DFT (r2SCAN) predicts that Ti2AuIn in Pmmn has a nearest neighbours (Ti–Ti) of 2.84 Å and a nearest neighbours (Au–In) of 2.88 Å. DFT (r2SCAN) gives TiMoSn in I4/mmm a nearest neighbours (Mo–Mo) of 2.73 Å, a nearest neighbours (Ti–Mo) of 2.75 Å and a nearest neighbours (Ti–Sn) of 2.87 Å. DFT (r2SCAN) predicts that Zn4Ca in Cmcm has a nearest neighbours (Zn–Zn) of 2.46 Å and a nearest neighbours (Ca–Zn) of 3.14 Å. DFT (r2SCAN) gives V2Ni3Rh3 in Pmmm a nearest neighbours (Ni–Ni) of 2.54 Å, a nearest neighbours (V–Rh) of 2.55 Å and a nearest neighbours (Ni–Rh) of 2.57 Å.